| formula | symmetry | system | functional | remark | result |
|---|---|---|---|---|---|
| Pt3ZnPbSb | P21/m, No. 11 | - | r2SCAN | - | density ρ 13.74 g cm⁻³; ⟨d_NN⟩ 2.662 angstrom |
| ordered Ga0.25Al0.75As0.25Sb0.75 | P3m1, No. 156 | (10-10) in-plane biaxial strain of -1% | r2SCAN | doubtful: the k-mesh, or the interpolation on it, may be too coarse | electronic density of states near the Fermi level (within about 0.2 eV) 0.020 states/eV per atom |
| Zr3Au2 | I4/mmm, No. 139 | - | PBEsol | - | bulk modulus 126 GPa |
| PtCu2Al3 | P-3m1, No. 164 | - | LDA | - | electronic density of states near the Fermi level (within about 0.2 eV) 0.225 states/eV per atom |